Simulation summary

- In4PSbAs2 (Pmm2, No. 25): PET-OMat-S (machine-learned potential) polycrystalline shear modulus in the Voigt-Reuss-Hill approximation 24.69 GPa, Hill-averaged Young's modulus 62.92 GPa, highest zone-center phonon frequency of the computed cell 284.3 cm^-1, enthalpy of mixing ΔH_mix from the Pmm2 end members In4PSb3 and In4PAs3 5.575 meV per atom, ν_H 0.274, Vickers hardness (empirical model) 3.728 GPa
- CuAgMg2As2 (P-4m2, No. 115): SevenNet-0 (machine-learned potential) polycrystalline shear modulus in the Voigt-Reuss-Hill approximation 11.75 GPa, Hill-averaged Young's modulus 33.53 GPa, elastic constant C11 100.7 GPa, elastic constant C12 69.76 GPa, elastic constant C13 59.70 GPa, elastic constant C33 108.0 GPa
- PtHfSSe3 (Pm, No. 6): LDA (remark: doubtful) polycrystalline shear modulus in the Voigt-Reuss-Hill approximation 29.60 GPa, Hill-averaged Young's modulus 74.40 GPa, ν_H 0.257
- Si7C6Ge (Cm): PET-OMat-S (machine-learned potential) polycrystalline shear modulus in the Voigt-Reuss-Hill approximation 141.1 GPa, Hill-averaged Young's modulus 333.5 GPa, ν_H 0.181, Vickers hardness (empirical model) 21.31 GPa